DFT results

With optB86b-vdW, we obtain for HfGeSi2O8 [Pm] ((010)-plane biaxial strain: -1.5%) a hole effective mass (harmonic mean over directions) of 1.595 m0.
With r2SCAN+D3(BJ), we obtain for Mg6ZnS7 [R-3m] a hole effective mass (harmonic mean over directions) of 0.870 m0.